| Compound | Space group | Case | experiment | Method | Remark | Result |
|---|---|---|---|---|---|---|
| AgCuCo6 | Pmm2 | at 10 GPa | - | DFT (r2SCAN) | - | DOS within ~0.2 eV of E_F 0.658 states/eV per atom; spin polarization near the Fermi level -58.79 %; maximum atom-resolved spin moment 2.000 Bohr magnetons |
| TlAgRb2F6 | C2/m | +2% uniaxial strain along [100] | - | hybrid DFT (HSE06) | - | atomic volume 19 Å3/atom |
| Ag8Ge | I4/mmm | - | - | BLYP | doubtful | DOS within ~0.2 eV of E_F 0.246 states/eV per atom |
| Rb2GeBr2I2 | I4/mmm | - | - | vdW-DF2 | - | electron band mass 0.21 m_0 |
| Al9Cu4Ni2 | P-3m1 | - | - | LAK | doubtful: it includes the strain energy of another functional's geometry | E_form -0.3 eV atom⁻¹ |
| KNbS3 | Amm2 | -3.6% uniaxial strain along [001] | - | DFT (r2SCAN) | doubtful: it relaxed to a cell whose proportions differ from the given one's by over 8% | atomic volume 24 Å3/atom |
| GaPdRhTi | F-43m | - | - | PET-OMat-S (machine-learned potential) | - | E_form -0.7 eV atom⁻¹ |
| MgBa2SeO6 | Fm-3m | - | - | DFT (r2SCAN) | - | calculated direct band gap 1.442 eV |
| Mo3NbSe6Te2 | P3m1 | at 2 GPa | - | r2SCAN+D3(BJ) | - | volumetric strain -3.907 % |
| BaIn4As2 | C2/m | - | - | DFT (r2SCAN) | - | D_calc 6.189 g/cm³; average nearest-neighbor distance 2.875 angstrom; cell parameter a 11.85 angstrom; b-axis lattice constant 4.036 angstrom; c 9.216 angstrom; lattice angle β of the conventional cell 114.6 ° |
| Na3AsSe3 | R3c | - | - | SevenNet-l3i5 (machine-learned potential) | - | Hill-averaged shear modulus G_H 6.20 GPa; modulus of elasticity (Hill average) 16.51 GPa; c11 29.77 GPa; c12 16.01 GPa; c13 12.59 GPa; c33 15.95 GPa |
| Cd2Mn2SSe3 | P1 | +2.4% uniaxial strain along [001] | - | hybrid DFT (HSE06) | - | electron band mass 0.19 m_0 |
| B2 CoTi | Pm-3m | - | band gap = 0 eV (a metal, no gap) | HSE03 | doubtful | calculated band-gap energy 0.0 eV |
| Ni3Rh4 | Cm | - | - | PBEsol+DMFT | - | largest long-lived d-shell local moment in the paramagnetic state 0.280 Bohr magnetons; instantaneous d-shell moment (maximum over sites) 1.298 Bohr magnetons; quasiparticle mass renormalisation 1.625 |
| AuAgEu2As2 | P-6m2 | - | - | DFT-PBEsol | - | total magnetic moment per atom 2.3 μB/atom |
| ZnPd3Lu2Si4 | P-4m2 | - | - | MACE-MPA-0 (machine-learned potential) | without LO-TO splitting | ω_max(Γ) 362 cm^-1 |
| Zr3Pt2NiGe3 | P3m1 | - | - | hybrid DFT (HSE06) | - | E_form -1.1 eV atom⁻¹ |
| MnSe2 | P-3m1 | - | - | rev-vdW-DF2 | - | D_calc 5.919 g/cm³; average nearest-neighbor distance 2.460 angstrom; cell parameter a 3.482 angstrom; c 5.686 angstrom; average nearest-neighbor distance at the 3-coordinate Se site 2.460 angstrom |
| IF5 | Cmc2_1 | at 3 GPa | - | HSE06+D3 | - | maximum first-shell bond length around iodine 1.925 angstrom; volumetric strain -15.42 % |
| V2W2S5Te3 | Pm | -1.5% biaxial strain in the (100) plane | - | r2SCAN+D3(BJ) | - | DOS within ~0.4 eV of E_F 0.505 states/eV per atom; strain energy E_s 3.294 meV/atom; direction-averaged in-plane stress σ_ip (positive for tension) -1.642 GPa |
| AlScIn2O6 | C2/m | - | - | DFT (r2SCAN) | - | E_form -2.6 eV atom⁻¹ |
| GeSn3S6Te2 | P3m1 | +3.38% shear strain between [11-20] and [1-100] | - | SOGGA | doubtful: the average over energy may be far from the value at the Fermi level itself, and can even change the other way | DOS within ~0.4 eV of E_F 0.275 states/eV per atom |
| antiperovskite InSc3N | Pm-3m | - | - | DFT-PBEsol | - | isotropic Poisson ratio (VRH) 0.192; isotropic aggregate V_P 6.786 km s⁻¹; isotropic aggregate V_S 4.190 km s⁻¹; Debye temperature Θ_D from the average sound velocity 532.9 K |
| Ru2BiKO6 | P4/mmm | - | - | SevenNet-l3i5 (machine-learned potential) | - | c44 44.56 GPa; isotropic Poisson ratio (VRH) 0.381; isotropic aggregate V_P 5.785 km s⁻¹; isotropic aggregate V_S 2.541 km s⁻¹; Debye temperature Θ_D from the average sound velocity 368.0 K |